When RhH(PF3)4 on O/Rh(111) at an O precoverage of 7.6 atoms/nm² (periodic surface cell of 1.57 square nanometres) is calculated with rev-vdW-DF2 (remark: an adsorbed state may be short-lived; it may split as it lands; the layer has a lower arrangement that the search missed; the search may have missed a lower arrangement of the layer), the largest Rh-P bond length inside the adsorbate is 2.25 Å, the largest F-P bond length inside the adsorbate is 1.58 Å and the Rh–H bond length in the adsorbate is 1.60 Å.